DFT results

When a neutral In-on-Ga antisite (site 3 of 3) in InGa3S6 (R3) (30-atom cell, from the pure elements) is calculated with DFT (PBE), the E_f is 0.1 eV. We ran DFT-LDA on neutral Se on the Te site in Cd4S2SeTe (Pm, #6) (32-atom cell, chemical potentials of the pure elements) (remark: doubtful: it includes the strain energy of another functional's geometry) and found that its E_f is -0.3 eV. We ran DFT (PBEsol) on a neutral vacant O site (next to 2 Zr) in O6Pb2TiZr (Pmm2, #25) (30-atom cell, chemical potentials of the pure elements) and found that its E_f is 5.1 eV. When a neutral Li-on-Ti antisite in LiTi2O4 (I41/amd) (28-atom cell, from the pure elements) is calculated with SevenNet-l3i5 (machine-learned potential), the E_f is 0.7 eV. We ran DFT-LDA on a neutral vacant Te site (site 4 of 4) in Cd2PbSeTe2 (Cm, #8) (36-atom cell, chemical potentials of the pure elements) and found that its E_f is 1.9 eV. When a neutral S vacancy in beta-NaS (P63/mmc) (32-atom cell, S-rich) is calculated with LAK (remark: doubtful: it includes the strain energy of another functional's geometry), the E_f is 1.0 eV. When a neutral vacant Si site (site 2 of 2) in C2SiZr (P3m1, #156) (32-atom cell, chemical potentials of the pure elements) is calculated with SCAN (remark: doubtful: it includes the strain energy of another functional's geometry), the E_f is 5.5 eV. When a neutral vacant Al site (site 4 of 5) in Al5GaIn2N8 (P3m1, #156) (48-atom cell, chemical potentials of the pure elements) is calculated with MACE-MPA-0 (machine-learned potential), the E_f is 8.1 eV. When a neutral vacant O site (next to 2 Ti) in NbO6Sr2Ti (P4/mmm, #123) (30-atom cell, chemical potentials of the pure elements) is calculated with SevenNet-0 (machine-learned potential), the E_f is 5.3 eV. We ran DFT (PBEsol) on a neutral vacant La site (site 1 of 3) in La3O6Y (P3m1, #156) (40-atom cell, chemical potentials of the pure elements) and found that its E_f is 12.4 eV. When a neutral Ga vacancy in In2GaSb3 (P3m1) (24-atom cell, from the pure elements) is calculated with DFT (PBEsol), the E_f is 2.0 eV. We ran vdW-DF-cx on a neutral vacant Si site (9-fold site) in HfReSi (P31m, #157) (27-atom cell, chemical potentials of the pure elements) (remark: doubtful: it includes the strain energy of another functional's geometry) and found that its E_f is 4.5 eV.